Computed values

rev-vdW-DF2 run on adsorbed CH₃NCH₂ on Al/Ru-terminated RuAl(110) finished: shortest adsorbate-to-substrate C–Ru bond distance = 2.18 Å, shortest adsorbate-to-substrate H–Ru bond distance = 1.79 Å, shortest adsorbate-to-substrate N–Al bond distance = 1.96 Å, shortest adsorbate-to-substrate N–Ru bond distance = 2.19 Å, r_max(C–H), adsorbate-internal bonds = 1.24 Å, r_max(C–N), adsorbate-internal bonds = 1.47 Å